Computed values

[LDA (VWN)] WTiAgNaO6 (R3) (remark: doubtful: it includes the strain energy of another functional's geometry): ΔE_mix vs. R3 Na2TiWO6 and R3 Ag2TiWO6 = -0.243 meV per atom